Calculated properties

| compound | space group | system | functional | remark | atomic volume [A^3/atom] |
|---|---|---|---|---|---|
| Fe2Ru9Cu | P4/mmm | +1.5% biaxial strain in the (001) plane | r2SCAN | doubtful | 13.5 |